Simulation summary

| compound | system | method | remark | result |
|---|---|---|---|---|
| SiOCH model surface of methylated a-SiO2 (2.8 Si-CH3/nm², 1.4 OH/nm²) | reaction [C4H9O3P]H* + HfCl4 → [C4H9O3P]HfCl3* + HCl at a full inhibitor layer of butylphosphonic acid (bound by BuPO3H2 + OH* → PC4H10O3* + H2O; 0.7 per nm²), surface cell area 1.45 nm², p = 10 Pa | transition-state theory on ωB97M-V//r²SCAN+rVV10 | not checked against measurements; no saddle was found; one patch of a glass that a learned potential made; the products lie above the transition state; the slab may have a lower form; with estimated vibrations | log10 of the reaction probability at 250 °C 0.0 |
| amorphous TiO2 surface with an OH density of 4.1 nm⁻² | reaction [C4H9S]* + MoO2Cl2 → Cl* + [C4H9S]MoO2Cl at a full inhibitor layer of butanethiol (bound by BuSH + OH* → C4H9S* + H2O; 2.7 per nm²), surface cell area 1.46 nm², p = 10 Pa | transition-state theory on r²SCAN+rVV10 | not checked against measurements; no saddle was found; one patch of a glass that a learned potential made; the products lie above the transition state; with estimated vibrations | log10 of the reaction probability at 400 °C -0.1 |
| metathesis reaction CrO2Cl2 + Si2H6 → CrH(O)2Cl + SiH3SiH2Cl in the gas phase | - | transition-state theory with Eckart tunneling on ωB97M-V//ωB97X-D3(BJ) | not checked against measurements | base-10 logarithm of the high-pressure-limit probability of reaction per collision at 100 °C -18.7; base-10 logarithm of the high-pressure-limit probability of reaction per collision at 200 °C -15.8; base-10 logarithm of the high-pressure-limit probability of reaction per collision at 300 °C -13.9; base-10 logarithm of the high-pressure-limit probability of reaction per collision at 400 °C -12.5 |
| gas-phase abstraction from NbF5 by CH3 to form NbF4 and CH3F | - | transition-state theory with Eckart tunneling on ωB97M-V//ωB97X-D3(BJ) | not checked against measurements | base-10 logarithm of the high-pressure-limit probability of reaction per collision at 100 °C -17.7; base-10 logarithm of the high-pressure-limit probability of reaction per collision at 200 °C -14.7; base-10 logarithm of the high-pressure-limit probability of reaction per collision at 300 °C -12.8; base-10 logarithm of the high-pressure-limit probability of reaction per collision at 400 °C -11.4 |
| clean (111) facet of Cu | reaction AlH3(NMe3) → AlH2(NMe3)* + H* (AlH3(NMe3) = trihydrido(trimethylamine)aluminium), surface cell area 0.88 nm², p = 10 Pa | transition-state theory on r²SCAN+rVV10 | this method missed its lab check on sticking probabilities; no saddle was found | log10 of the reaction probability at 250 °C 0.0 |
| clean (100) surface of TiN | reaction RuCp2 → C10H9Ru* + H* (by C-H scission, on the surface's metal atoms; RuCp2 = bis(cyclopentadienyl)ruthenium) at a full inhibitor layer of aniline (bound by aniline → C6H6N* + ½ H2; 4.5 per nm²), surface cell area 1.78 nm², p = 10 Pa | transition-state theory on rev-vdW-DF2//r²SCAN+rVV10 | not checked against measurements; from a constrained structure, not a true saddle; with estimated vibrations | log10 of the reaction probability at 250 °C -36.0 |
| the gas-phase protolysis TaBr5 + HCl → TaBr4Cl + HBr | - | transition-state theory with Eckart tunneling on ωB97M-V//ωB97X-D3(BJ) | this method missed its lab check on rates | base-10 logarithm of the high-pressure-limit probability of reaction per collision at 100 °C -6.7; base-10 logarithm of the high-pressure-limit probability of reaction per collision at 200 °C -6.1; base-10 logarithm of the high-pressure-limit probability of reaction per collision at 300 °C -5.7; base-10 logarithm of the high-pressure-limit probability of reaction per collision at 400 °C -5.4 |
| gas-phase reaction SiCl(CH3)3 + cyclo[CH2SiH2CH2SiH2] → Si(CH3)3(CH2SiH2CH2SiH2Cl) | second reactant: a molecular model of a carbosilane ring of two Si; surface modeled: a low-k organosilicate | transition-state theory with Eckart tunneling on ωB97M-V//ωB97X-D3(BJ) | not checked against measurements; another of the model's groups binds in the highest saddle, which may lie too low | base-10 logarithm of the high-pressure-limit probability of reaction per collision at 100 °C -33.5; base-10 logarithm of the high-pressure-limit probability of reaction per collision at 200 °C -27.7; base-10 logarithm of the high-pressure-limit probability of reaction per collision at 300 °C -23.9; base-10 logarithm of the high-pressure-limit probability of reaction per collision at 400 °C -21.3 |
| Co(CH2CHCH2)(CO)3 + SiH2Cl2 → Co(SiHCl2)(CO)3 + CH3CHCH2 (silylation, gas phase) | - | transition-state theory with Eckart tunneling on ωB97M-V//ωB97X-D3(BJ) | not checked against measurements; part of the path wasn't followed, so the barrier may be higher | base-10 logarithm of the high-pressure-limit probability of reaction per collision at 100 °C -15.5; base-10 logarithm of the high-pressure-limit probability of reaction per collision at 200 °C -13.5; base-10 logarithm of the high-pressure-limit probability of reaction per collision at 300 °C -12.1; base-10 logarithm of the high-pressure-limit probability of reaction per collision at 400 °C -11.1 |
| clean (110) facet of W | reaction MoOCl4 → MoOCl3* + Cl*, surface cell area 1.13 nm², p = 10 Pa | transition-state theory on optB88-vdW//r²SCAN+rVV10 | r2SCAN+rVV10 missed its lab check on sticking probabilities; an upper limit; no saddle was found | log10 of the reaction probability at 250 °C 0.0 |
| addition reaction WOCl4 + NH3 → W(NH2)(OH)Cl4 in the gas phase | - | transition-state theory with Eckart tunneling on ωB97M-V//ωB97X-D3(BJ) | not checked against measurements; may be far slower at low pressure | base-10 logarithm of the high-pressure-limit probability of reaction per collision at 100 °C -21.9; base-10 logarithm of the high-pressure-limit probability of reaction per collision at 200 °C -18.2; base-10 logarithm of the high-pressure-limit probability of reaction per collision at 300 °C -15.8; base-10 logarithm of the high-pressure-limit probability of reaction per collision at 400 °C -14.0 |
| gas-phase reaction HfCp2Cl2 + SiH(NH2)3 → HfHCpCl2 + Si(NH2)3(cyclo[CHCHCHCHCH]) | second reactant: a molecular model of a hydride on nitride; surface modeled: silicon nitride | transition-state theory with Eckart tunneling on ωB97M-V//ωB97X-D3(BJ) | not checked against measurements | base-10 logarithm of the high-pressure-limit probability of reaction per collision at 100 °C -30.5; base-10 logarithm of the high-pressure-limit probability of reaction per collision at 200 °C -25.5; base-10 logarithm of the high-pressure-limit probability of reaction per collision at 300 °C -22.2; base-10 logarithm of the high-pressure-limit probability of reaction per collision at 400 °C -19.8 |
| gas-phase reaction Si(CH3)3(OCH3) + SiH(OSiH3)3 → SiH(CH3)3 + Si(OCH3)(OSiH3)3 | second reactant: a molecular model of a hydride; surface modeled: silica | transition-state theory with Eckart tunneling on ωB97M-V//ωB97X-D3(BJ) | not checked against measurements | base-10 logarithm of the high-pressure-limit probability of reaction per collision at 100 °C -22.4; base-10 logarithm of the high-pressure-limit probability of reaction per collision at 200 °C -19.2; base-10 logarithm of the high-pressure-limit probability of reaction per collision at 300 °C -17.1; base-10 logarithm of the high-pressure-limit probability of reaction per collision at 400 °C -15.6 |
| gas-phase silylation Cu(iPr-amd) + Si2H6 → Cu(SiH3) + SiH3N(C(CH3)(NCH(CH3)2))(CH(CH3)2) | iPr-amd: N,N'-diisopropylacetamidinate | transition-state theory with Eckart tunneling on ωB97M-V//ωB97X-D3(BJ) | not checked against measurements; overstated, as the saddle lies below the reactants | base-10 logarithm of the high-pressure-limit probability of reaction per collision at 100 °C -1.2; base-10 logarithm of the high-pressure-limit probability of reaction per collision at 200 °C -2.3; base-10 logarithm of the high-pressure-limit probability of reaction per collision at 300 °C -3.0; base-10 logarithm of the high-pressure-limit probability of reaction per collision at 400 °C -3.4 |
| bare Mo(110) | reaction MoO2Cl2 → MoO2Cl* + Cl* at a full inhibitor layer of butyl(dimethylamino)dimethylsilane (bound by SiMe2(nBu)(NMe2) → SiC8H20N* + ½ H2; 2.0 per nm²), less one molecule per cell,, 1.54 nm² cell, gas at 10 Pa | transition-state theory on rev-vdW-DF2//r²SCAN+rVV10 | not checked against measurements; an upper limit; with estimated vibrations | log10 of the reaction probability at 400 °C 0.0 |
| the gas-phase protolysis BBr3 + N2H4 → BBr2NHNH2 + HBr | - | transition-state theory with Eckart tunneling on ωB97M-V//ωB97X-D3(BJ) | this method missed its lab check on rates; overstated, as the saddle lies below the reactants | base-10 logarithm of the high-pressure-limit probability of reaction per collision at 100 °C -2.6; base-10 logarithm of the high-pressure-limit probability of reaction per collision at 200 °C -3.1; base-10 logarithm of the high-pressure-limit probability of reaction per collision at 300 °C -3.4; base-10 logarithm of the high-pressure-limit probability of reaction per collision at 400 °C -3.7 |